- Mg₅ZnS₃Se₃ in R3: DFT-r2SCAN one-third of the trace of the high-frequency dielectric tensor 4.266, mean long-wavelength refractive index 2.065, n_e − n_o 0.030
- Cs₅CuAs₂ in R-3m: r2SCAN+D3(BJ)-ATM one-third of the trace of the high-frequency dielectric tensor 6.548, mean long-wavelength refractive index 2.559
- In3GaTeS3 in Pm, +0.5% biaxial strain in the (001) plane: DFT-PBEsol (remark: doubtful) one-third of the trace of the high-frequency dielectric tensor 12.66, mean long-wavelength refractive index 3.558
- LiIrTe2 in P-3m1: DFT-r2SCAN (remark: doubtful) one-third of the trace of the high-frequency dielectric tensor 18.32, mean long-wavelength refractive index 4.280
- Cd2GeO4 in C2/m: EV93 (remark: doubtful) one-third of the trace of the high-frequency dielectric tensor 5.151, mean long-wavelength refractive index 2.269
- SbInO₃ in R3c: DFT (LDA) one-third of the trace of the high-frequency dielectric tensor 4.960, mean long-wavelength refractive index 2.227, n_e − n_o -0.102
- LaBiO2Se in I4mm, on the lattice of LaBiO2Te: DFT-PBEsol (remark: doubtful: two programs disagree under PBEsol) one-third of the trace of the high-frequency dielectric tensor 9.074, mean long-wavelength refractive index 3.012
- RbAgAu₂Se₂ in C2/m: HLE16 one-third of the trace of the high-frequency dielectric tensor 3.890, mean long-wavelength refractive index 1.972
- GaB₅P₆ in P31m: DFT-PBEsol one-third of the trace of the high-frequency dielectric tensor 10.03
- ordered In₀.₄Al₀.₆As in R3m: DFT-PBEsol (remark: doubtful) one-third of the trace of the high-frequency dielectric tensor 11.37, isotropic average of the lattice thermal conductivity tensor at 300 K 17.48 W/m-K, κ_L perpendicular to c at 300 K 20.91 W/m-K, c-axis κ_lat at 300 K 10.63 W/m-K, orientation-averaged phonon thermal conductivity at 300 K for isotopically pure material 17.50 W/m-K, mean long-wavelength refractive index 3.371
- ordered Ba₀.₂₅Sr₀.₇₅O in Pm-3m: AM05 one-third of the trace of the high-frequency dielectric tensor 3.944, mean long-wavelength refractive index 1.986, n_e − n_o 0.000
- Y2OS2 in Ibam: DFT-r2SCAN one-third of the trace of the high-frequency dielectric tensor 5.763, mean long-wavelength refractive index 2.401